At the r²SCAN level, triclinic SrMgHfZrSb4 (space group P-1, #2) shows an energy of mixing from Mg2HfZrSb4 and Sr2HfZrSb4 in the P2/m structure of 30.73 meV/atom.